First-principles data

RPBE//r²SCAN+rVV10 predicts that the etch step (*Si)(*SiH)2Si• + HBr(g) → (*Si)(*SiH)2SiBr + H(g) (the dangling bond taking Br from HBr) on H-terminated Si(110) (one H per surface Si atom) (1.25 nm² surface cell) (remark: not checked against measurements) has an adsorption energy before reaction (negative if bound) of -0.03 eV, a reaction energy (from the separated reactants to the separated products) of 0.67 eV, a reaction energy (from the separated reactants to the adsorbed products, before desorption) of 0.67 eV and a desorption energy of the gaseous product of 0.00 eV.
HSE06-D3(BJ)//r²SCAN+rVV10 gives the etch step (*Ge)SiH(OH)2 + HCl(g) → *GeH + SiHCl(OH)2(g) (HCl breaking the last Si-Ge back bond) on H-terminated Ge(111) (one H per surface Ge atom) (1.25 nm² surface cell) (remark: not checked against measurements) an adsorption energy before reaction (negative if bound) of -0.35 eV, a reaction energy (from the separated reactants to the separated products) of -0.54 eV, a reaction energy (from the separated reactants to the adsorbed products, before desorption) of -0.85 eV and a desorption energy of the gaseous product of 0.31 eV.
RPBE//r²SCAN+rVV10 predicts that the reaction Y-O-H* + ZrCl4 → Y-O-ZrCl3* + HCl (next cycle's ligand exchange; following O-H* + YCp3 → O-Y(C5H5)2* + CpH and then O-Y(C5H5)2* + H2O → O-Y(C5H5)(OH)* + CpH and then O-Y(C5H5)(OH)* + H2O → O-Y(OH)2* + CpH; the grafted Y is bonded to three O and one OH of the surface) on (101) face of α-cristobalite (SiO₂) bearing 4.9 single silanols (≡Si–OH) per square nanometre (1.63 nm² supercell) (remark: not checked against measurements; a surface group had already gained or lost an atom, unlike in the equation; includes a rearrangement of the surface; the starting fragment isn't quite the equation's) has an adsorption energy before reaction (negative if bound) of -1.22 eV.